Computed values

| Crystal | Symmetry | Case | Theory | Result |
|---|---|---|---|---|
| Nb2BS MAX phase | - | - | r²SCAN | E_form -1.02 eV per atom |
| SiC6As2H18Cl4 | P2_1/c, No. 14 | (11-2) surface plane | r2SCAN+rVV10 | specific surface energy 0.14 J m-2 |
| Rh2CsAs2 | I4/mmm, No. 139 | (001) surface plane | the study of adsorption in HSE06 (starting from r2SCAN's structures) | adsorption energy E_ads of H at the HSE06 level 0.71 eV; E_ads of CO (HSE06) -0.225 eV; difference in adsorption energy (H minus CO) at the HSE06 level 0.93 eV |
| Bi2Se3O10 | C2/c, No. 15 | - | r2SCAN+rVV10 | E_form -1.06 eV per atom |
| PtBa | P6_3/mmc, No. 194 | (11-20) surface plane, slab: large | RPBE | H adsorption energy (RPBE) -0.413 eV; E_ads of CO (RPBE) -1.67 eV; difference in adsorption energy (H minus CO) calculated with the RPBE functional 1.25 eV |
| OsCo3 | Fm-3m, No. 225 | - | r²SCAN | average formation energy E_f for a vacancy set 1.43 eV |
| Ta4Ga2N | Pbam | (120) surface | r2SCAN+rVV10 | specific surface energy 2.75 J m-2 |
| Sn2BeMgP4 | I-4, No. 82 | N interstitial (N_i) | r2SCAN, against HSE06's band edges | donor level below the CBM 1.59 eV; acceptor ionization energy ΔE_A from the valence band edge 0.97 eV; distance of the deepest charge transition level from the closer band edge 0.91 eV |